When a Si dangling bond (backed by two Si and one Ge, a centre of the Pb family) near the interface of SiO2 on Si0.75Ge0.25(001) strained to Si (0.9 Å into the Si0.75Ge0.25 from interface 1, total charge 0, reaction: Si• + H2 → Si-H + H) is calculated with r2SCAN+rVV10 + transition-state theory with a kT/h prefactor (remark: one path at one site in one model; the released atom ends up bonded, not free; the same calculation in HSE06 missed its lab check), the log10(k$_f$/s⁻¹) with zero-point energy correction at 125 °C is 0.5 and the log10(k$_f$/s⁻¹) with zero-point energy correction at 400 °C is 5.8.

When a surface Si atom (bonded to 3 O and N; 1.9 Å below the surface's top heavy atom; one of 4 alike) of α-cristobalite SiO$_2$(101) with a surface NH$_2$ density of 4.9 nm⁻² is calculated with r2SCAN+rVV10 (remark: one of several forms of this termination; the surface is metastable, as it has a lower form), the Si-O bond length (min) is 1.62 angstrom, the maximum bond distance r$_{max}$(Si–O) is 1.63 angstrom and the length of the Si–N bond is 1.71 angstrom.

When the gas-phase ligand exchange Ru(C2H5)Cp(CO)2 + Al(CH3)3 → Ru(CH3)Cp(CO)2 + Al(C2H5)(CH3)2 is calculated with ωB97M-V//ωB97X-D3(BJ), the κ$_{Eck}$ at 100 °C for the highest-lying TS is 1, the κ$_{Eck}$ at 200 °C for the highest-lying TS is 1, the κ$_{Eck}$ at 300 °C for the highest-lying TS is 1 and the κ$_{Eck}$ at 400 °C for the highest-lying TS is 1.

We ran B3LYP-D4/C-PCM with no outer waters on the C$_4$H$_5$NO$_4$ dianion in water (singlet; ligand, in any protonation state: L-aspartate) and found that its N–H bond length of the H with the most positive partial charge is 1.021 angstrom and its zero-point vibrational energy (ZPVE) is 254.8 kJ/mol.

We ran r2SCAN ΔSCF on r2SCAN+rVV10 geometries on a C atom (in C5HF6O2; bonded to H and 2 C) of reacted hexafluoroacetylacetone (enol) (split into C5HF6O2 (on Ti) and H (on O)) on clean anatase TiO$_2$(101) (areal coverage of 0.86 per square nanometer) (remark: its lab check passed, but had no case like this; other products may be lower) and found that its C 1s binding energy (referenced to the vacuum level of the adsorbate-free surface, calibrated to one measured line) is 290.26 eV.

We ran r2SCAN+rVV10 on (N, F) co-doped SrTiO$_3$ perovskite (1 N and 1 F on O sites per 8 f.u.) (lowest in energy of the arrangements tried, cell shape and volume relaxed, space group P1) (remark: not checked against measurements; its symmetry isn't settled) and found that its O-projected weight of the valence band edge is 0.68, its N-projected weight of the valence band edge is 0.24 and its Ti character of the CBM is 0.94.

When the gas-phase ion-pair formation e⁻ + GaMe2I → GaMe2⁺ + I⁻ + e⁻ is calculated with CCSD(T)//ωB97X-D3(BJ) (remark: not checked against measurements), the thermodynamic threshold energy at 0 K is 6.43 eV.

We ran DFT (PBEsol) on W on In's site in ZnInGaO4 (R3m) (ordered model, charge +3) (remark: its small supercell probably lowers the symmetry) and found that its minimum tungsten–oxygen separation r$_{min}$ is 1.90 angstrom, its k$_{stretch}$(W–O) for the nearest O is 13.1 eV/Å², its distance from W to each of its 2nd to 3rd closest O neighbors is 1.92 angstrom, its bond-stretching force constant between tungsten and each of its 2nd to 3rd closest oxygen atoms is 11.6 eV/Å², its d(W–O) for the 4th–5th nearest O atoms is 1.98 angstrom and its W–O stretching force constant for the 4th to 5th nearest O atoms is 5.9 eV/Å².

We ran harmonic transition-state theory on optB88-vdW//rev-vdW-DF2 on SiH$_2$Cl$_2$* → SiH$_2$Cl* + Cl* on Si-terminated HfSi(210) (b < c < a) (remark: the same calculation in rev-vdW-DF2 missed its lab check on barriers; it probably has a faster way to split) and found that its log₁₀ of the forward rate constant k$_f$ (s⁻¹) at 200 °C is 10.3, its log₁₀ of the forward rate constant k$_f$ (s⁻¹) at 300 °C is 10.7, its log₁₀ of the forward rate constant k$_f$ (s⁻¹) at 400 °C is 10.9, its log10 of the reverse reaction rate per site in s⁻¹ at unit coverages and 300 °C is 5.0 and its log10 of the reactive sticking probability at 300 °C is 0.0.

When the vacancy-titanium pair (V$_{C}$–Ti$_{Si}$) in 4H-SiC (4H, charge state +1, S = 1/2, hexagonal C and quasi-cubic Si sites, approximately Cs symmetry) is calculated with DD-PBE0 on HSE06 geometries, the integrated spin density summed over all C sites is 0.19 electrons, the integrated spin density summed over all Si sites is 0.39 electrons and the integrated spin density summed over all Ti sites is 0.42 electrons.

We ran r2SCAN-D4//ωB97X-D3(BJ) on the gas-phase ion-pair formation e⁻ + Ta(NtBu)H3 → Ta(NtBu)H2⁺ + H⁻ + e⁻ (remark: not checked against measurements) and found that its thermodynamic threshold energy at 0 K is 9.63 eV.

We ran HSE06 on r2SCAN geometries on an O atom (bonded to 4 In; 3.32 Å from the defect) at an O vacancy holding two H (charge 0; as two H on metals; the missing O was bonded to 4 In; nearest metals In at 2.2 Å, In at 2.2 Å, In at 2.2 Å, In at 2.3 Å and In at 3.7 Å) in amorphous indium gallium zinc oxide with an atomic ratio of In:Ga:Zn = 4:1:1 (remark: such values missed their lab check; a learned potential made the glass; includes a lasting rearrangement of the glass; the sign means little, as η is near 1) and found that its ¹⁷O quadrupolar coupling constant C_Q is -2.03 MHz.

We ran BEEF-vdW on rev-vdW-DF2 geometries on an ordered monolayer of the phosphonic acid C6H7O3P (R-PO(OH)2 → RPO3H* + ½ H2, R = phenyl) on bare Cu(100) (3.94 molecules per nm², 2 per cell) (remark: this kind of calculation missed its lab check; such changes were mostly too negative) and found that its Φ$_{coated}$ − Φ$_{uncoated}$ is -1.60 eV.

When the band of the twist of SiH2 bonded to Ge and Si (mixed with the rock of SiH3 bonded to Si; wag of SiH2 bonded to Ge and Si; one mode per cell) at the reacting site after the step Si2H6(g) → Si2H5* + H* (at the two atoms of one dimer (bare Si and bare Ge)) on otherwise H-passivated Si(001)-(2×1) surface (2.4 nm² per periodic cell) is calculated with DFT (PBEsol) (remark: not checked against measurements; the product may have lower forms; rough, from few k-points), the IR intensity per cell summed over both in-plane directions is 83 km/mol.

We ran ωB97M-V//ωB97X-D3(BJ) on gaseous PdCl⁺ (cation of: palladium monochloride) and found that its 2S+1 (ground state) is 3.

When the gas-phase dissociative electron attachment e⁻ + MeCp → C5H4 (SMILES [C]1C=CC=C1) + CH3⁻ (parent molecule: methylcyclopentadienyl radical) is calculated with PBE0-D3(BJ)//ωB97X-D3(BJ) (remark: not checked against measurements), the thermodynamic threshold energy at 0 K is 4.53 eV.